AlBN2 [Cm] by HSE06 -> calculated band gap 4.2 eV
BiIn2AgS2 [I-4m2] by rMGGAC -> calculated band gap 0.0 eV
Nb3TaAs2P2 [Cm] by HSE06 -> calculated band gap 0.0 eV
Ir2LaMgGe2 [P-3m1] by BLYP -> calculated band gap 0.0 eV
bismuth-I, +3% uniaxial strain along [1-100] by HSE12s -> calculated band gap 0.0 eV [measured: unstrained Bi (R-3m): smallest direct gap 0.01 eV (0 K, L-point gap of a semimetal, indirect band overlap)]
Pt3ZrMg2 [P4/mmm] by optB86b-vdW -> calculated band gap 0.0 eV
Ga3PO7 [R3m], on the lattice of Al3PO7 by DD-RSH-CAM -> calculated band gap 8.6 eV
GaRh2Mn [Fm-3m] by r²SCAN -> calculated band gap 0.0 eV
Al6VNb [P4/mmm] by PBEsol -> calculated band gap 0.0 eV
ordered SrS0.8Se0.2 [C2/m] by PBE0-1/3 -> calculated band gap 4.5 eV
sodium hexafluorotitanate (Na2TiF6) [P-31m] by DSH -> calculated band gap 11.5 eV
AlB3N4 [P-43m] by DD-RSH-CAM -> calculated band gap 5.8 eV